At the optB88-vdW//rev-vdW-DF2 level, the reaction Ta(N(CH3)2)5(g) + 2 SiH4(g) → TaSi2(s) + 5 CH3NCH2(g) + 13/2 H2(g) (remark: this method missed its lab check, putting depositions too far uphill) shows an electronic energy change of the reaction, ΔE of 5.83 eV, a ΔG_rxn (200 °C, each gas at 1 bar) of -0.85 eV, a ΔG_rxn (300 °C, each gas at 1 bar) of -2.03 eV and a ΔG_rxn (400 °C, each gas at 1 bar) of -3.23 eV.
According to optB88-vdW//rev-vdW-DF2, the reaction RhH(CO)4(g) + 2 H2O2(g) → Rh(s) + 4 CO2(g) + 5/2 H2(g) (remark: this method missed its lab check, putting depositions too far uphill) has an electronic energy change of the reaction, ΔE of -7.67 eV, a ΔG_rxn (200 °C, each gas at 1 bar) of -9.61 eV, a ΔG_rxn (300 °C, each gas at 1 bar) of -9.94 eV and a ΔG_rxn (400 °C, each gas at 1 bar) of -10.26 eV.
At the RPBE//rev-vdW-DF2 level, MoO2Cl2(g) + 5 SiH2Cl2(g) → MoSi2(s) + 3 SiCl2(g) + 6 HCl(g) + 2 H2O(g) (remark: this method missed its lab check, putting depositions too far uphill) shows an electronic energy change of the reaction, ΔE of 6.22 eV, a ΔG_rxn (200 °C, each gas at 1 bar) of 3.10 eV, a ΔG_rxn (300 °C, each gas at 1 bar) of 2.44 eV and a ΔG_rxn (400 °C, each gas at 1 bar) of 1.78 eV.
At the RPBE//rev-vdW-DF2 level, the reaction IrCp(CO)2(g) + 12 H2O(g) → Ir(s) + 7 CO2(g) + 29/2 H2(g) (remark: this method missed its lab check, putting depositions too far uphill) shows an electronic energy change of the reaction, ΔE of 3.43 eV, a ΔG_rxn (200 °C, each gas at 1 bar) of -3.12 eV, a ΔG_rxn (300 °C, each gas at 1 bar) of -3.97 eV and a ΔG_rxn (400 °C, each gas at 1 bar) of -4.85 eV.
According to optB88-vdW//rev-vdW-DF2, the reaction Ru(acac)3(g) + 57/2 O3(g) → Ru(s) + 9 CO2(g) + 6 CO(g) + 57/2 O2(g) + 21/2 H2O(g) (acac: acetylacetonate) (remark: this method missed its lab check, putting depositions too far uphill) has an electronic energy change of the reaction, ΔE of -90.62 eV, a ΔG_rxn (200 °C, each gas at 1 bar) of -108.08 eV, a ΔG_rxn (300 °C, each gas at 1 bar) of -111.70 eV and a ΔG_rxn (400 °C, each gas at 1 bar) of -115.24 eV.
According to optB88-vdW//rev-vdW-DF2, the reaction 4/3 RhAl(s) + RhCp(CO)2(g) → 2/3 Al2O3(s) + 7/3 Rh(s) + 23/4 C(s) + 5/4 CH4(g) (remark: this method missed its lab check, putting depositions too far uphill) has an electronic energy change of the reaction, ΔE of -7.91 eV, a ΔG_rxn (200 °C, each gas at 1 bar) of -7.33 eV, a ΔG_rxn (300 °C, each gas at 1 bar) of -7.21 eV and a ΔG_rxn (400 °C, each gas at 1 bar) of -7.09 eV.
According to RPBE//rev-vdW-DF2, the reaction 3/2 RuSi(s) + Ru(dmbd)(CO)3(g) → 3/2 SiO2(s) + 5/2 Ru(s) + 13/2 C(s) + 5/2 CH4(g) (dmbd: 2,3-dimethylbutadiene) (remark: this method missed its lab check, putting depositions too far uphill) has an electronic energy change of the reaction, ΔE of -6.71 eV, a ΔG_rxn (200 °C, each gas at 1 bar) of -6.89 eV, a ΔG_rxn (300 °C, each gas at 1 bar) of -6.92 eV and a ΔG_rxn (400 °C, each gas at 1 bar) of -6.93 eV.
At the rev-vdW-DF2 level, the reaction 2 Al(CH3)3(g) + 5 MoO2Cl2(g) → Mo(s) + 4 MoOCl2(g) + 2 AlCl(g) + 6 CO(g) + 9 H2(g) (remark: this method missed its lab check, putting depositions too far uphill) shows an electronic energy change of the reaction, ΔE of 20.11 eV, a ΔG_rxn (200 °C, each gas at 1 bar) of 9.21 eV, a ΔG_rxn (300 °C, each gas at 1 bar) of 7.33 eV and a ΔG_rxn (400 °C, each gas at 1 bar) of 5.45 eV.
According to rev-vdW-DF2, the reaction 4/3 Al(N(CH3)2)3(g) + 1/2 [RhCl(CO)2]2(g) → RhAl(s) + 1/3 AlCl3(g) + 4 CH3NCH2(g) + 2 CO(g) + 2 H2(g) (remark: this method missed its lab check, putting depositions too far uphill) has an electronic energy change of the reaction, ΔE of 4.25 eV, a ΔG_rxn (200 °C, each gas at 1 bar) of -1.14 eV, a ΔG_rxn (300 °C, each gas at 1 bar) of -2.09 eV and a ΔG_rxn (400 °C, each gas at 1 bar) of -3.04 eV.
According to r2SCAN+rVV10//rev-vdW-DF2, the reaction 7/12 NbSi2(s) + SiH3N(CH3)2(g) → 1/4 Si3N4(s) + 7/12 NbC(s) + 17/12 SiC(s) + 9/2 H2(g) (remark: not checked against measurements) has an electronic energy change of the reaction, ΔE of -1.75 eV, a ΔG_rxn (200 °C, each gas at 1 bar) of -4.05 eV, a ΔG_rxn (300 °C, each gas at 1 bar) of -4.38 eV and a ΔG_rxn (400 °C, each gas at 1 bar) of -4.72 eV.
According to optB88-vdW//rev-vdW-DF2, the reaction 3 Rh(CH2CHCH2)3(g) + 8 SiH2I2(g) → Rh3Si4(s) + 4 SiI4(g) + 9 CH3CHCH2(g) + 7/2 H2(g) (remark: this method missed its lab check, putting depositions too far uphill) has an electronic energy change of the reaction, ΔE of -10.93 eV, a ΔG_rxn (200 °C, each gas at 1 bar) of -14.26 eV, a ΔG_rxn (300 °C, each gas at 1 bar) of -15.03 eV and a ΔG_rxn (400 °C, each gas at 1 bar) of -15.79 eV.
According to RPBE//rev-vdW-DF2, the reaction Rh(acac)3(g) + 5/2 SiH2Cl2(g) → RhSi(s) + 3 CH3CCH(g) + 3/2 SiCl2(g) + 3 CH2CO(g) + 2 HCl(g) + 3 H2O(g) (acac: acetylacetonate) (remark: this method missed its lab check, putting depositions too far uphill) has an electronic energy change of the reaction, ΔE of 8.95 eV, a ΔG_rxn (200 °C, each gas at 1 bar) of 1.17 eV, a ΔG_rxn (300 °C, each gas at 1 bar) of -0.32 eV and a ΔG_rxn (400 °C, each gas at 1 bar) of -1.79 eV.
According to optB88-vdW//rev-vdW-DF2, the reaction 2 Ni(tmeda)Cl2(g) + 7 Al(CH3)3(g) → Ni2Al3(s) + 4 Al(CH3)2Cl(g) + 2 tmeda(g) + 13 CH3(g) (tmeda: tetramethylethylenediamine) (remark: this method missed its lab check, putting depositions too far uphill) has an electronic energy change of the reaction, ΔE of 16.74 eV, a ΔG_rxn (200 °C, each gas at 1 bar) of 8.68 eV, a ΔG_rxn (300 °C, each gas at 1 bar) of 7.27 eV and a ΔG_rxn (400 °C, each gas at 1 bar) of 5.87 eV.
According to RPBE//rev-vdW-DF2, the reaction 2 [Al(CH3)2Cl]2(g) + NiCl2(g) → NiAl(s) + 3 Al(CH3)Cl2(g) + 5 CH3(g) (remark: this method missed its lab check, putting depositions too far uphill) has an electronic energy change of the reaction, ΔE of 6.23 eV, a ΔG_rxn (200 °C, each gas at 1 bar) of 2.16 eV, a ΔG_rxn (300 °C, each gas at 1 bar) of 1.43 eV and a ΔG_rxn (400 °C, each gas at 1 bar) of 0.70 eV.
According to r2SCAN+rVV10//rev-vdW-DF2, the reaction 1/2 [NiCl2]2(g) + 3 SiH4(g) → NiSi2(s) + SiCl2(g) + 6 H2(g) (remark: this method missed its lab check, putting depositions too far uphill) has an electronic energy change of the reaction, ΔE of -1.87 eV, a ΔG_rxn (200 °C, each gas at 1 bar) of -3.76 eV, a ΔG_rxn (300 °C, each gas at 1 bar) of -4.10 eV and a ΔG_rxn (400 °C, each gas at 1 bar) of -4.47 eV.
At the r2SCAN+rVV10//rev-vdW-DF2 level, the reaction Ti(C6H6)2(g) + 2 SiH2Cl2(g) → TiSi2(s) + 2 C6H6(g) + 4 HCl(g) (remark: this method missed its lab check, putting depositions too far uphill) shows an electronic energy change of the reaction, ΔE of 1.52 eV, a ΔG_rxn (200 °C, each gas at 1 bar) of -0.28 eV, a ΔG_rxn (300 °C, each gas at 1 bar) of -0.65 eV and a ΔG_rxn (400 °C, each gas at 1 bar) of -1.01 eV.